{"formula": "V₆Ge₂P", "sg": "P31m", "case": "neutral vanadium vacancy (Vac_V) (14-fold site), 27 atoms per supercell, pure elements as reference", "xc": "r2SCAN+D3(BJ)", "defect formation enthalpy ΔH_f [eV]": 1.49}